Calculated properties

bare Ru(0001), tricarbonyl(trimethylenemethane)ruthenium adsorbed on a full inhibitor layer of benzoic acid (bound by PhCOOH → C7H5O2* + ½ H2; 1.9 per nm²), less one molecule per cell,, 1.57 nm² cell / transition-state theory on rev-vdW-DF2//r²SCAN+rVV10 (remark: not checked against measurements; with estimated vibrations) / Arrhenius Ea for molecular desorption at 250 °C 3.38 eV / log10 of the molecular desorption rate constant in s⁻¹ at 150 °C -22.1 / log10 of the molecular desorption rate constant in s⁻¹ at 250 °C -14.4 / log10 of the molecular desorption rate constant in s⁻¹ at 350 °C -9.2
bare Cu(110), reaction MoCl5 → MoCl5* (between the inhibitors) at a full inhibitor layer of butanethiol (bound by BuSH → C4H9S* + ½ H2; 5.6 per nm²), less one molecule per cell,, 1.08 nm² cell, gas at 10 Pa / transition-state theory on rev-vdW-DF2//r²SCAN+rVV10 (remark: not checked against measurements; from a constrained structure, not a true saddle; the adsorbed precursor is ionized, so this holds only at about one per cell; the inhibitors move aside, over an unknown barrier; the top may be a constrained point on the way into the layer; with estimated vibrations) / common logarithm of the forward reaction rate coefficient (per second, from the adsorbed state) at 400 °C 8.2
hydroxylated monoclinic HfO2(-111), with 2.3 terminal OH and 2.3 bridging OH per nm², reaction [C4H9S]* + HfCl4 → Cl* + [C4H9S]HfCl3 at a full inhibitor layer of butanethiol (bound by BuSH + OH* → C4H9S* + H2O; 3.8 per nm²), less one molecule per cell,, 1.31 nm² cell / r²SCAN+rVV10 (remark: not checked against measurements) / reaction energy between isolated reactants and isolated products 0.58 eV
TiN(111), with a full layer of O in the places of the next N, and H on one O in three, carrying the product of O-H* + Ru(tmm)(CO)3 → O-Ru(CO)3(tmm·H)*, reaction Ru(CO)3(tmm·H)* + H2 → RuH(CO)3* + tmm·H2, 0.93 nm² surface unit cell / RPBE//r²SCAN+rVV10 (remark: not checked against measurements; the precursor's own reaction is doubtful; the reference surface relaxed to a lower form) / reaction energy between isolated reactants and isolated products -0.57 eV / energy of the separated products relative to the separated reactants, with surface annealing -0.93 eV
clean W(110), reaction HfCl4 → HfCl3* + Cl* at a full inhibitor layer of (3-aminopropyl)triethoxysilane (bound by APTES → SiC7H18NO2* + C2H5O*; 1.3 per nm²), less one molecule per cell,, 1.48 nm² surface unit cell / rev-vdW-DF2//r²SCAN+rVV10 (remark: not checked against measurements) / TS energy relative to separated reactants -2.76 eV / ΔE‡ (from the adsorbed state) 0.18 eV / shift of the transition-state energy by the inhibitor, inhibited less uninhibited surface, each at its best site -0.14 eV / reaction energy from the separated reactants to the adsorbed products -2.82 eV
amorphous SiO2 with 4.1×10¹⁴ OH/cm², reaction O-H* + RuCpEt(CO)2 → O-RuEt(CO)2* + CpH (RuCpEt(CO)2 = dicarbonyl(cyclopentadienyl)(ethyl)ruthenium) at a full inhibitor layer of acetic acid (bound by AcOH + OH* → C2H3O2* + H2O; 3.4 per nm²), less one molecule per cell,, A = 1.45 nm², P = 10 Pa / transition-state theory on optB88-vdW//r²SCAN+rVV10 (remark: not checked against measurements; one patch of a glass that a learned potential made; the slab has a lower form; with estimated vibrations) / Ea(from adsorbed state, 250 °C) in the Arrhenius rate law 1.24 eV / common logarithm of the forward reaction rate coefficient (per second, from the adsorbed state) at 250 °C 0.3 / log10 of the reverse rate constant in s⁻¹ at 250 °C 6.9 / Arrhenius-form activation energy for release of the gaseous product from the surface at 250 °C 0.96 eV / log10[k_des(product) (s⁻¹)] at 250 °C 7.4 / lg of the reactive collision probability at the surface at 250 °C -10.0